When the (110) surface plane of InGaAsSb (space group P2221, orthorhombic) (17.3-Å-thick slab) is calculated with r²SCAN, the specific surface energy is 0.48 J m⁻². When the (100) surface plane of BaZn2AlSn (space group I4mm, tetragonal) (11.5-Å-thick slab) is calculated with r²SCAN, the work function φ is 3.51 eV. When MgZn3Se3Te (space group P3m1, trigonal) is calculated with GGA-PBEsol, the ΔEf is -0.71 eV per atom. When the (10-10) surface plane of Ca3PtAl3Sn2 (space group P-62m, hexagonal) (12.5-Å-thick slab) is calculated with HSE, the computed electronic band gap is 0.00 eV. We ran SG4 on Ta at the Cd position (TaCd) in cadmium indium oxide (CdIn2O4) (space group I41/amd, tetragonal) (1 out of 4) and found that its substitutional energy is -0.86 eV. We ran r²SCAN on a neutral Sb vacancy (VSb) (site 6 of 6) in Ga2Al2AsSb3 (space group Pm, monoclinic) (simulation box of 32 atoms) and found that its avg. 1NN radial relaxation around the defect (+ outward, − inward) is -0.242 Å and its largest displacement of a host atom is 0.993 Å. When a neutral O vacancy (VO) (site 5 of 6) in BaLaZnNbO6 (space group P1, triclinic) (simulation box of 40 atoms) is calculated with DD-RSH-CAM+SOC, the computed largest spacing between adjacent energy levels near the Fermi level is 3.245 eV and the computed energy separation between the highest filled and lowest empty states is 3.245 eV. We ran GGA-PBEsol on a slab model of the (001) surface of YbPdZn (around 8 angstroms thick, outermost ytterbium swapped out for yttrium) (remark: doubtful) and found that its DOS within ~0.2 eV of EF is 1.355 states/eV per atom. We ran DFT-LDA on the (100) surface plane of lithium metastannate (Li2SnO3) (space group Cmc21, orthorhombic) (15.1-Å-thick slab) and found that its ionization potential is 6.51 eV. We ran r²SCAN on Rh at the In position (RhIn) (site 1 of 2) in bixbyite indium sesquioxide (1 out of 16) and found that its unit-cell parameter a is 10.12 Å, its average distance from the dopant site to its 6 nearest neighbors is 2.073 Å and its ΔV/V (per-atom volumes) is -1.186 %. We ran PBEsol+U on PrGeSi (space group Imma, orthorhombic) and found that its DOS within ~0.2 eV of EF is 0.390 states/eV per atom, its spin polarization near the Fermi level is 2.32 % and its largest atomic spin magnetic moment is 1.916 Bohr magnetons. When MnHgTe2 (space group R-3m) is calculated with BEEF-vdW (remark: doubtful: it includes the strain energy of another functional's geometry), the ΔEf is -0.08 eV per atom. When the (10-10) surface of WCo5 (space group P-62m) (7.5 Å film) is calculated with GGA-PBEsol, the magnetic moment per atom is 0.81 μ_B/atom. We ran AM05 on YAlN2 (space group P4/mmm, tetragonal) (remark: doubtful: it includes the strain energy of another functional's geometry) and found that its YN–AlN mixing energy (Fm-3m endmembers as reference) is 474.7 meV per atom. We ran r²SCAN on NbRu3Al2 (space group P4/mmm) and found that its DOS within ~0.4 eV of EF is 0.415 states/eV per atom. We ran GGA-PBEsol on MgIrLiZn (space group F222, orthorhombic) and found that its DOS within ~0.4 eV of EF is 0.319 states/eV per atom. We ran GGA-PBEsol on the (110) surface plane of WAgCu (space group I4mm, tetragonal) (13.5-Å-thick slab) and found that its specific surface energy is 2.11 J m⁻². We ran HSE12 on Zn at the Al position (ZnAl) (site 2 of 2) in TaCo4Al3 (space group I4/mmm, tetragonal) (1 out of 12) (remark: doubtful) and found that its spin polarization near the Fermi level is -31.90 % and its total magnetization of the cell is 12.99 Bohr magnetons. We ran DFT-LDA on W3Ru (space group Pm-3n, cubic) and found that its DOS within ~0.4 eV of EF is 0.967 states/eV per atom. We ran SevenNet-0 (machine-learned potential) on the (111) surface plane of Rb2ZrBr6 (space group Fm-3m, cubic) (6.1-Å-thick slab) and found that its specific surface energy is 0.02 J m⁻². When Al at the Ga position (AlGa) (site 4 of 8) in Ga2AsSb (space group Cm, monoclinic) (1 out of 24) is calculated with PET-OMat-S (machine-learned potential), the substitutional energy is -0.05 eV. We ran LDA+U on Ca2ZnO3 (space group Immm) (remark: doubtful) and found that its mh* (harmonic average over directions) is 1.032 mₑ. We ran MVS on the (100) surface plane of PtCu3 (space group I4/mmm, tetragonal) (3.7-Å-thick slab) and found that its work function φ is 4.71 eV. When Pt at the Co position (PtCo) in ThCr2Si2-type LaCo2Si2 (1 out of 10) is calculated with OFR2 (remark: doubtful: it includes the strain energy of another functional's geometry), the substitutional energy is -0.69 eV. When Co2PtNi4 (space group Imm2) is calculated with EAM (force field) (remark: without LO-TO splitting), the ω_max(Γ) is 303 1/cm. When a neutral H vacancy (VH) in lithium hydroselenide (LiHSe) (space group Cc, monoclinic) (simulation box of 72 atoms) is calculated with GGA-PBEsol, the total magnetization of the cell is 0.977 Bohr magnetons and the largest atomic spin magnetic moment is 0.344 Bohr magnetons. We ran HISS on the (110) surface plane of Ca2MgWN4 (space group Pmn21, orthorhombic) (9.5-Å-thick slab) and found that its computed min. direct gap is 3.306 eV. When a neutral Ta vacancy (VTa) in TaNbW2C3 (space group R3m, rhombohedral) (28-atom cell, chemical potentials of the pure elements) is calculated with HSE (remark: doubtful: it includes the strain energy of another functional's geometry), the E_form is 3.03 eV. We ran MACE-MPA-0 (machine-learned potential) on the (110) surface plane of Mg3AgCu2 (space group P4/mmm, tetragonal) (4.4-Å-thick slab) and found that its specific surface energy is 0.79 J m⁻². We ran BLYP on the (11-20) surface of InGa4PSb4 (space group R3m) (4.3 Å film) and found that its computed electronic band gap is 1.21 eV. We ran r²SCAN on the (110) surface of HfIrCoAl (space group F-43m) (6.5 Å film) (remark: doubtful) and found that its work function φ is 4.30 eV. We ran GGA-PBEsol on La7Bi3N2 (space group Cmmm, orthorhombic) and found that its ΔEf is -1.04 eV per atom.